Simulation summary

Crystal; System; Functional; Remark; Initial-state contribution to the O 1s binding energy shift from the average over O atoms in the defect-free film [eV]; Change in the atom's initial-state O 1s binding energy on introducing the defect [eV]
amorphous In-Ga-Zn oxide (In:Ga:Zn = 1:2:1); "O atom (bonded to 3 In and 1 Ga; to 2 In and 1 Ga without the defect; 3.10 Å from the defect) at an O vacancy holding two H (charge +2; as one H on metal and a hydroxyl; the missing O was bonded to 2 In, 1 Ga and 1 Zn; nearest metals Zn at 2.0 Å, In at 2.2 Å, In at 2.3 Å, Ga at 2.5 Å and In at 3.4 Å)"; r2SCAN; "not checked against measurements; a learned potential made the glass; without the cell's charged background, about 0.2 eV higher per unit of positive charge; with the core hole its sign may differ"; 0.14; 0.39
amorphous ternary oxide containing indium and gallium in a mole ratio of 1 to 2; "O atom (bonded to 3 In; 2.93 Å from the defect) at interstitial H (charge +1; as a hydroxyl; nearest metals Ga at 2.3 Å, In at 2.4 Å, In at 2.6 Å, Ga at 2.7 Å and In at 2.9 Å)"; r2SCAN; "not checked against measurements; a learned potential made the glass; without the cell's charged background, about 0.2 eV higher per unit of positive charge; with the core hole its sign may differ"; -0.31; 0.02
amorphous Ga-Zn oxide (Ga:Zn = 2:1); "O atom (bonded to 2 Ga and 1 Zn; 2.58 Å from the defect) at an O vacancy (charge +2; the missing O was bonded to 2 Ga and 2 Zn; nearest metals Ga at 2.1 Å, Ga at 2.3 Å, Zn at 2.4 Å, Zn at 2.7 Å and Ga at 3.6 Å)"; r2SCAN; "not checked against measurements; a learned potential made the glass; without the cell's charged background, about 0.2 eV higher per unit of positive charge; with the core hole its sign may differ"; 0.63; 0.39
amorphous ternary oxide containing indium and zinc in a mole ratio of 1 to 2; "O atom (bonded to 1 In and 3 Zn; 2.88 Å from the defect) at an O vacancy holding one H (charge -1; as H on metal; the missing O was bonded to 4 Zn; nearest metals Zn at 1.7 Å, Zn at 1.8 Å, Zn at 2.3 Å, Zn at 3.2 Å and Zn at 3.4 Å)"; r2SCAN; "not checked against measurements; a learned potential made the glass; it may ionize in a larger cell; metals trap two of the electrons, and in HSE06 such forms are almost never as stable as charge +1; includes a lasting rearrangement of the glass; without the cell's charged background, about 0.2 eV higher per unit of positive charge; with the core hole its sign may differ"; 0.38; 0.09